Task: estimate the optB88-vdW//r²SCAN+rVV10 result for acetylacetone (enol) adsorbed on clean ruthenium (0001) surface (1.01 nm² cell) (remark: not checked against measurements).
Answer: molecular adsorption energy (negative if bound) -1.52 eV

Q: What does GGA-PBEsol give for Be migration by the interstitial mechanism in HfZrO4 (space group Pc) (an ordered alloy, path: the lowest for long-range travel along one line, charge +2) (remark: not checked against measurements)?
A: The migration barrier is 0.89 eV.

Q: What does PBEsol on r²SCAN+rVV10 geometries give for a (111) superlattice of perovskite SrTiO3 and BaZrO3 (3 and 1 cation planes in turn, stress-free, space group R3, pseudocubic axes a ≤ b ≤ c) (remark: not checked against measurements)?
A: The mean Born effective charge of Sr along a is 2.55 e, the mean Born effective charge of Sr along b is 2.55 e, the mean Born effective charge of Sr along c is 2.55 e, the mean Born effective charge of Ba along a is 2.75 e, the mean Born effective charge of Ba along b is 2.75 e and the mean Born effective charge of Ba along c is 2.75 e.

Q: What does r²SCAN on r²SCAN+rVV10 geometries give for a C atom (in a molecule with no bond to the surface; bonded to H, 2 C and Hf; one of 8 alike) of intact adsorbed Hf(MeCp)2Me(OMe) on CH3-terminated amorphous SiO2 (4.1 Si-CH3 nm⁻²) (coverage 0.69 per nm²) (remark: one small patch, and a learned potential made the glass)?
A: The Bader charge of C (ground state) is -0.12 e, the Bader charge of C (with the core hole, counting its charge) is -1.27 e, the adsorbate's gain of Bader electrons with the core hole (which overstates the charge transfer) is 0.04 and the range of the initial-state C 1s shifts over the like atoms (highest less lowest) is 0.23 eV.